Relaxed structures from a DFT study of the reaction Cu(dmap)2* → Cu(CH3N(CH3)CH2CH(CH2)O)(dmap)* + H* on Al-terminated θ-CuAl2(001) precovered with 2.7 C2H5 per nm²

They can include metastable forms and reference structures, such as a clean host or a free molecule. Learned potentials proposed many of the starting structures, and made any amorphous part.

A slab (Al80C10Cu30H25), relaxed in rev-vdW-DF2 with the first 60 atoms held:
145
Lattice="13.5152 0 0 0 13.5152 0 0 0 25" pbc="T T F"
Al 2.275 0.068 6
Al 5.474 0.428 6
Al 13.447 2.275 6
Al 3.131 2.635 6
Al 7.681 2.771 6
Al 10.88 3.131 6
Al 5.338 4.978 6
Al 8.537 5.338 6
Al 13.087 5.474 6
Al 2.771 5.834 6
Al 10.744 7.681 6
Al 0.428 8.041 6
Al 4.978 8.177 6
Al 8.177 8.537 6
Al 2.635 10.384 6
Al 5.834 10.744 6
Al 10.384 10.88 6
Al 0.068 11.24 6
Al 8.041 13.087 6
Al 11.24 13.447 6
Cu 0 0 7.218
Cu 9.461 1.352 7.218
Cu 5.406 2.703 7.218
Cu 1.352 4.055 7.218
Cu 10.812 5.406 7.218
Cu 6.758 6.758 7.218
Cu 2.703 8.109 7.218
Cu 12.164 9.461 7.218
Cu 8.109 10.812 7.218
Cu 4.055 12.164 7.218
Al 3.987 0.924 8.435
Al 7.186 1.284 8.435
Al 11.736 1.419 8.435
Al 1.419 1.779 8.435
Al 9.393 3.627 8.435
Al 12.591 3.987 8.435
Al 3.627 4.122 8.435
Al 6.826 4.482 8.435
Al 1.284 6.33 8.435
Al 4.482 6.69 8.435
Al 9.033 6.826 8.435
Al 12.232 7.186 8.435
Al 6.69 9.033 8.435
Al 9.889 9.393 8.435
Al 0.924 9.529 8.435
Al 4.122 9.889 8.435
Al 12.096 11.736 8.435
Al 1.779 12.096 8.435
Al 6.33 12.232 8.435
Al 9.529 12.591 8.435
Cu 0 0 9.653
Cu 9.461 1.352 9.653
Cu 5.406 2.703 9.653
Cu 1.352 4.055 9.653
Cu 10.812 5.406 9.653
Cu 6.758 6.758 9.653
Cu 2.703 8.109 9.653
Cu 12.164 9.461 9.653
Cu 8.109 10.812 9.653
Cu 4.055 12.164 9.653
Al 10.934 3.087 10.738
Al 7.97 13.087 10.749
Al 5.417 0.427 10.83
Al 13.488 2.242 10.829
Al 7.674 2.753 10.839
Al 5.33 4.956 10.82
Al 8.525 5.3 10.808
Al 13.104 5.514 10.8
Al 2.793 5.815 10.792
Al 10.74 7.691 10.809
Al 4.983 8.228 10.79
Al 8.201 8.53 10.801
Al 2.612 10.393 10.786
Al 10.409 10.934 10.783
Al 0.089 11.238 10.797
Al 2.277 0.071 10.939
Al 3.111 2.568 10.864
Al 0.444 8.092 10.89
Al 5.834 10.795 10.885
Al 11.275 13.49 10.894
Cu 9.491 1.338 12.122
Cu 1.331 4.014 12.117
Cu 10.79 5.41 12.104
Cu 6.76 6.738 12.113
Cu 2.674 8.112 12.131
Cu 12.198 9.446 12.133
Cu 8.081 10.803 12.109
Cu 0.009 0.033 12.208
Cu 5.385 2.651 12.161
Cu 4.069 12.173 12.166
Al 12.397 3.787 12.941
Al 7.199 1.007 12.977
Al 6.582 9.012 13.017
Al 1.704 11.836 13.016
Al 9.565 12.523 13.018
Al 9.359 3.617 13.066
Al 3.631 4.186 13.061
Al 6.871 4.454 13.094
Al 1.259 6.291 13.061
Al 4.473 6.671 13.074
Al 9.05 6.899 13.071
Al 12.282 7.129 13.059
Al 9.899 9.396 13.079
Al 4.082 9.873 13.093
Al 12.082 11.694 13.082
Al 4.548 0.695 13.499
Al 0.806 2.003 13.523
Al 0.854 9.289 13.534
Al 6.317 11.914 13.55
Al 11.563 1.157 13.575
C 4.227 0.655 15.481
C 1.141 2.294 15.486
H 0.742 4.451 15.534
C 0.754 9.127 15.542
C 6.59 11.508 15.517
C 11.241 0.928 15.559
H 2.227 2.395 15.629
H 6.848 10.438 15.607
H 2.226 13.264 15.557
H 9.213 1.752 15.676
H 3.548 12.105 15.737
H 8.667 12.198 15.666
H 3.962 1.667 15.825
H 0.472 8.102 15.836
H 10.93 13.405 15.765
H 5.227 0.457 15.905
H 10.489 2.959 15.933
H 1.789 9.281 15.903
H 12.28 9.981 15.879
H 0.074 11.182 15.906
H 0.842 1.389 16.04
H 12.861 3.457 15.993
C 3.23 13.128 15.993
H 12.21 1.06 16.068
C 10.208 1.908 16.126
C 0.443 3.529 16.063
H 5.639 11.635 16.06
H 7.473 13.435 16.099
C 13.326 10.146 16.188
C 7.69 12.356 16.162
H 0.693 3.675 17.128
H 3.11 13.169 17.09
H 10.089 1.804 17.218
H 7.837 12.112 17.228
H 13.348 10.1 17.29
